Simulation summary

We ran CCSD(T)//ωB97X-D3(BJ) on dissociative electron ionisation of an isolated OsO4 molecule giving neutral OsO3, O⁺ and 2 outgoing electrons (remark: not checked against measurements; some of this molecule's thresholds have a large triples correction) and found that its thermochemical threshold energy at 0 K is 17.94 eV.
We ran B2GP-PLYP-D3(BJ)//ωB97X-D3(BJ) on the gas-phase dissociative electron attachment e⁻ + SnMeF3 → SnMeF2⁻ + F (remark: not checked against measurements) and found that its thermochemical threshold energy at 0 K is 1.96 eV.
We ran B2GP-PLYP-D3(BJ)//ωB97X-D3(BJ) on the gas-phase dissociative ionization e⁻ + FeCp(CO) → Fe(CO) + Cp⁺ + 2 e⁻ (remark: not checked against measurements; spin-contaminated; a ground state's spin is unsure) and found that its thermochemical threshold energy at 0 K is 11.82 eV.
We ran CCSD(T)//ωB97X-D3(BJ) on the gas-phase DEA reaction GaH2Cl + e⁻ → GaH2⁻ + Cl (remark: not checked against measurements) and found that its thermochemical threshold energy at 0 K is 3.37 eV.
We ran CCSD(T)//ωB97X-D3(BJ) on the OH⁺ + MoO + 2e⁻ fragmentation channel of gas-phase MoO(OH) under electron impact (remark: not checked against measurements; some of this molecule's thresholds have a large triples correction) and found that its thermochemical threshold energy at 0 K is 17.95 eV.
When the electron-attachment-induced cleavage of vapor-phase AlH2 into neutral AlH and the atomic hydrogen anion is calculated with B2GP-PLYP-D3(BJ)//ωB97X-D3(BJ) (remark: not checked against measurements), the thermochemical threshold energy at 0 K is 1.54 eV.
When the gas-phase dissociative electron attachment e⁻ + TiF(OH)3 → TiF(OH)2⁻ + OH is calculated with PBE0-D3(BJ)//ωB97X-D3(BJ) (remark: not checked against measurements), the thermochemical threshold energy at 0 K is 4.11 eV.
When the gas-phase dissociative ionization e⁻ + AlMe(NH2)2 → Al(NH2)2 + CH3⁺ + 2 e⁻ is calculated with r2SCAN-D4//ωB97X-D3(BJ) (remark: not checked against measurements), the thermochemical threshold energy at 0 K is 13.50 eV.
We ran PBE0-D3(BJ)//ωB97X-D3(BJ) on the gas-phase ion-pair formation e⁻ + AlCpCl → AlCp⁺ + Cl⁻ + e⁻ (remark: not checked against measurements) and found that its thermochemical threshold energy at 0 K is 6.83 eV.
When the electron-attachment-induced cleavage of vapor-phase OCH2CF3 into neutral CF3CH2 and the atomic oxygen anion (parent molecule: 2,2,2-trifluoroethoxyl radical) is calculated with B2GP-PLYP-D3(BJ)//ωB97X-D3(BJ) (remark: not checked against measurements), the thermochemical threshold energy at 0 K is 2.38 eV.
We ran CCSD(T)//ωB97X-D3(BJ) on the gas-phase dissociative electron attachment e⁻ + BuPO3H2 → CH3CHCH2CH2P(O)(OH)2 + H⁻ (parent molecule: butylphosphonic acid) (remark: not checked against measurements) and found that its thermochemical threshold energy at 0 K is 3.48 eV.
We ran CCSD(T)//ωB97X-D3(BJ) on O⁻ formation from gas-phase PbO by electron attachment with loss of atomic Pb (remark: not checked against measurements; some of this molecule's thresholds have a large triples correction; an atom's spin-orbit lowering may be too small) and found that its thermochemical threshold energy at 0 K is 2.81 eV.
We ran ωB97M-V//ωB97X-D3(BJ) on the gas-phase dissociative ionization e⁻ + FeCpCl(CO)2 → FeCl(CO)2 + Cp⁺ + 2 e⁻ (remark: not checked against measurements; a ground state's spin is unsure) and found that its thermochemical threshold energy at 0 K is 10.94 eV.
We ran ωB97M-V//ωB97X-D3(BJ) on dissociative electron ionisation of an isolated BH3(NH3) molecule giving neutral BH2(NH3), H⁺ and 2 outgoing electrons (remark: not checked against measurements) and found that its thermochemical threshold energy at 0 K is 17.82 eV.
When H⁻ formation via the gas-phase ion-pair process GaH + e → H⁻ + Ga⁺ + e is calculated with ωB97M-V//ωB97X-D3(BJ) (remark: not checked against measurements), the thermochemical threshold energy at 0 K is 7.95 eV.
We ran r2SCAN-D4//ωB97X-D3(BJ) on the gas-phase dissociative electron attachment e⁻ + AsCl2(OtBu) → AsCl2 + OtBu⁻ (remark: not checked against measurements) and found that its thermochemical threshold energy at 0 K is 1.23 eV.
When the gas-phase ion-pair formation e⁻ + nPrSH → CH2CH2SH⁺ (rearranged) + CH3⁻ + e⁻ (parent molecule: 1-propanethiol) is calculated with PBE0-D3(BJ)//ωB97X-D3(BJ) (remark: not checked against measurements), the thermochemical threshold energy at 0 K is 10.42 eV.
When the gas-phase dissociative ionization e⁻ + P(SH)2 → P(SH) + SH⁺ + 2 e⁻ is calculated with B2GP-PLYP-D3(BJ)//ωB97X-D3(BJ) (remark: not checked against measurements; a ground state's spin is unsure), the thermochemical threshold energy at 0 K is 12.99 eV.
We ran r2SCAN-D4//ωB97X-D3(BJ) on the gas-phase dissociative electron attachment e⁻ + C3F8 → n-C3F7⁻ + F (parent molecule: octafluoropropane) (remark: not checked against measurements) and found that its thermochemical threshold energy at 0 K is 3.41 eV.
We ran ωB97M-V//ωB97X-D3(BJ) on the electron-attachment-induced cleavage of vapor-phase GeOBr into neutral GeBr and the atomic oxygen anion (remark: not checked against measurements) and found that its thermochemical threshold energy at 0 K is 2.50 eV.
We ran CCSD(T)//ωB97X-D3(BJ) on the gas-phase dissociative electron attachment e⁻ + AlH(NMe2) → Al(NMe2) + H⁻ (remark: not checked against measurements) and found that its thermochemical threshold energy at 0 K is 1.04 eV.
When the dissociative (e,2e) ionization of gas-phase In(NCO) to NCO⁺ and neutral In is calculated with r2SCAN-D4//ωB97X-D3(BJ) (remark: not checked against measurements), the thermochemical threshold energy at 0 K is 15.84 eV.
When dissociative ionization of gas-phase OF2 by electron impact to give OF⁺ + F + 2e⁻ is calculated with CCSD(T)//ωB97X-D3(BJ) (remark: not checked against measurements), the thermochemical threshold energy at 0 K is 14.31 eV.
When the gas-phase ion-pair formation e⁻ + InMe2(CH2Ph) → InMe(CH2Ph)⁺ + CH3⁻ + e⁻ is calculated with r2SCAN-D4//ωB97X-D3(BJ) (remark: not checked against measurements), the thermochemical threshold energy at 0 K is 8.32 eV.
We ran CCSD(T)//ωB97X-D3(BJ) on dissociative ionization of gas-phase TiCl3Br by electron impact to give TiCl3⁺ + Br + 2e⁻ (remark: not checked against measurements; some of this molecule's thresholds have a large triples correction) and found that its thermochemical threshold energy at 0 K is 12.15 eV.
When the gas-phase DEA reaction MoOCl(NH2) + e⁻ → MoCl(NH2)⁻ + O is calculated with r2SCAN-D4//ωB97X-D3(BJ) (remark: not checked against measurements; a ground state's spin is unsure), the thermochemical threshold energy at 0 K is 5.52 eV.
We ran B2GP-PLYP-D3(BJ)//ωB97X-D3(BJ) on the gas-phase ion-pair formation e⁻ + AsFBr → AsBr⁺ + F⁻ + e⁻ (remark: not checked against measurements) and found that its thermochemical threshold energy at 0 K is 9.62 eV.
We ran CCSD(T)//ωB97X-D3(BJ) on the gas-phase DEA reaction ZrOCl + e⁻ → ZrO⁻ + Cl (remark: not checked against measurements; some of this molecule's thresholds have a large triples correction) and found that its thermochemical threshold energy at 0 K is 3.53 eV.
When the gas-phase dissociative ionization e⁻ + InMe2(StBu) → InMe2⁺ + StBu + 2 e⁻ is calculated with PBE0-D3(BJ)//ωB97X-D3(BJ) (remark: not checked against measurements), the thermochemical threshold energy at 0 K is 8.94 eV.
We ran ωB97M-V//ωB97X-D3(BJ) on the gas-phase dissociative electron attachment e⁻ + Si(CF3)F2 → Si(CF3)F + F⁻ (remark: not checked against measurements) and found that its thermochemical threshold energy at 0 K is 1.50 eV.
When the gas-phase dissociative ionization e⁻ + MoCl(NCMe)2 → Mo(NCMe)2⁺ + Cl + 2 e⁻ (NCMe: acetonitrile) is calculated with B2GP-PLYP-D3(BJ)//ωB97X-D3(BJ) (remark: not checked against measurements), the thermochemical threshold energy at 0 K is 8.28 eV.
When the gas-phase dissociative ionization e⁻ + AuCl(C2H4) → AuCl⁺ + C2H4 + 2 e⁻ is calculated with CCSD(T)//ωB97X-D3(BJ) (remark: not checked against measurements), the thermochemical threshold energy at 0 K is 12.46 eV.